Sc<sub>2</sub>SbTe [#123] by DFT (r2SCAN) => ρ 5.545 g/cc, mean NN distance 2.935 Å, a-axis length 4.160 Å, unit-cell parameter c 5.870 Å, minimum Sc–neighbor distance d<sub>min</sub> 2.935 Å
chalcopyrite zinc germanium diarsenide by hybrid DFT (HSE06) => ρ 5.247 g/cc, mean NN distance 2.448 Å, a-axis length 5.700 Å, unit-cell parameter c 11.21 Å, mean Zn–neighbor distance (4 nearest neighbors) 2.468 Å [observed: density = 5.325 g/cm³ (chalcopyrite, 298 K, X-ray), a = 5.672, c = 11.153 Å (chalcopyrite, 298 K)]